Calculations on substitutional As in gamma-Ni (1 out of 27) with DFT-PBEsol yield a unit-cell edge length a of 3.473 Å, a mean distance between the dopant and its 12 nearest neighbours of 2.467 Å and a change in cell volume per atom of 0.803 %. Calculations on Hf2GaSi2 (C2/m) with DFT (r2SCAN) yield a unit-cell edge length a of 8.525 Å, a lattice parameter c of 3.759 Å, a D_calc of 9.616 g cm⁻³, an avg. NN distance rNN of 2.562 Å and an average distance from Hf to its 8 nearest neighbors of 2.795 Å. With DFT (r2SCAN), we obtain for Al on the Ga site in In3Ga2Sb5 (Cm) (1 out of 6) a unit-cell edge length a of 7.812 Å, a b-axis lattice constant of 22.63 Å, a lattice parameter c of 4.510 Å, a mean distance between the dopant and its 4 nearest neighbours of 2.696 Å and a change in cell volume per atom of 0.086 %. With DFT (r2SCAN), we obtain for Sb on the Si site in tetragonal SiS2 (I-42d) (1 out of 8) a unit-cell edge length a of 5.641 Å, a lattice parameter c of 8.859 Å, a mean distance between the dopant and its 4 nearest neighbours of 2.501 Å and a change in cell volume per atom of 5.064 %. Calculations on ZrTiSe3Te (P3m1) with r2SCAN+D3(BJ) yield a unit-cell edge length a of 3.723 Å and a lattice parameter c of 12.55 Å. Calculations on Al on the Si site (3-fold site) in Sc3Cu4Si4 (C2/m) (1 out of 12) with DFT (r2SCAN) yield a unit-cell edge length a of 7.535 Å, a b-axis lattice constant of 13.06 Å, a lattice parameter c of 3.947 Å, a mean distance between the dopant and its 3 nearest neighbours of 2.434 Å and a change in cell volume per atom of 0.859 %. With DFT (r2SCAN), we obtain for CaRuO4 (I41) a unit-cell edge length a of 5.194 Å and a lattice parameter c of 11.46 Å. With DFT (r2SCAN), we obtain for Fe on the Al site in Ti2AlC MAX phase (1 out of 8) a unit-cell edge length a of 3.048 Å, a lattice parameter c of 13.70 Å, a mean distance between the dopant and its 12 nearest neighbours of 2.955 Å and a change in cell volume per atom of -0.553 %. With DFT (r2SCAN), we obtain for Ga on the vanadium site in zircon-type LuVO4 (1 out of 6) a unit-cell edge length a of 7.016 Å, a lattice parameter c of 6.272 Å, a mean distance between the dopant and its 4 nearest neighbours of 1.816 Å and a change in cell volume per atom of 0.926 %. With DFT (r2SCAN), we obtain for Ir substituting for Co (8-fold site) in FeCo4Ga3 (R-3m) (1 in 16) a unit-cell edge length a of 4.040 Å, a lattice parameter c of 19.93 Å, a mean distance between the dopant and its 8 nearest neighbours of 2.534 Å and a change in cell volume per atom of 1.514 %. With DFT (r2SCAN), we obtain for Sr on the K site in K2MgSnTe4 (I-42m) (1 out of 8) a unit-cell edge length a of 8.629 Å, a lattice parameter c of 7.365 Å, a mean distance between the dopant and its 10 nearest neighbours of 3.637 Å and a change in cell volume per atom of -1.851 %. Calculations on MgY2ScC (P4/mmm) with DFT (r2SCAN) yield a unit-cell edge length a of 5.042 Å and a lattice parameter c of 4.532 Å. With DFT (r2SCAN), we obtain for C on the N site (next to 3 Ga and 3 Sc) in Sc2GaAl2N5 (R-3m) (with 20% carbon) a unit-cell edge length a of 3.031 Å, a lattice parameter c of 37.64 Å, a mean distance between the dopant and its 6 nearest neighbours of 2.235 Å and a change in cell volume per atom of 2.561 %. With DFT-PBEsol, we obtain for Si on the Mn site in Cu2Sb-type MnAlGe (P4/nmm) (with 25% silicon) a unit-cell edge length a of 3.904 Å, a lattice parameter c of 5.756 Å, a mean distance between the dopant and its 12 nearest neighbours of 2.640 Å and a change in cell volume per atom of 1.667 %. With DFT-PBEsol, we obtain for SiWO5 (C2/c) a unit-cell edge length a of 7.408 Å, a b-axis lattice constant of 7.550 Å and a lattice parameter c of 7.348 Å. With DFT (r2SCAN), we obtain for Lu on the Sc site in Sc2MoSi2 (P4/mbm) (1 out of 12) a unit-cell edge length a of 6.695 Å, a lattice parameter c of 3.856 Å, a mean distance between the dopant and its 6 nearest neighbours of 2.809 Å and a change in cell volume per atom of 0.710 %.